First-principles data

Compound  Space group  Method  Result
CuCoTa4  P4/mcc, #124  r²SCAN  nearest neighbours (Co–Co) 2.45 Å; nearest neighbours (Cu–Cu) 2.45 Å; nearest neighbours (Ta–Co) 2.58 Å
NH4NiGa2(PO4)3·2H2O  C2/c  HSE06  calculated band gap 6.0 eV
Sn2Ba6NS  Fm-3m, #225  r²SCAN+rVV10  field gradient Vzz (S) 0.00 ×10²¹ V/m²
SnAg2CaF8  P2/m, #10  r²SCAN shifted to the HSE06 gap  refractive index at long wavelengths 1.56; electronic permittivity 2.44; refractive index at 589 nm 1.58; birefringence at long wavelengths 0.020; birefringence at 589 nm 0.020; Abbe number 47